Computed values

Task: estimate the LAK on r²SCAN geometries result for an O atom (bonded to 1 In and 3 Zn; 3.65 Å from the defect) at an O vacancy holding one H (charge +1; as H on metal; the missing O was bonded to 2 In and 2 Zn; nearest metals Zn at 1.7 Å, Zn at 2.0 Å, In at 2.1 Å, In at 3.0 Å and In at 3.5 Å) in amorphous InGaZnO4 (cooled at 270 K/ps) (remark: such values missed their lab check; a learned potential made the glass).
Answer: oxygen-17 quadrupolar coupling C_Q 2.70 MHz

Task: estimate the r2SCAN meta-GGA result for Zn on Si's site in α-quartz SiO2 [P3221] (charge -2).
Answer: average Bader charge of 4 O atoms 1.9 Å from the defect center -1.52 e, average Bader charge of 4 Si atoms 3.1 Å from the defect center 3.23 e, average Bader charge of 5 O atoms 3.5 Å from the defect center -1.63 e, Bader effective charge of an individual O atom at a distance of 3.6 Å from the defect center -1.63 e and Bader effective charge of an individual O atom at a distance of 4.0 Å from the defect center -1.63 e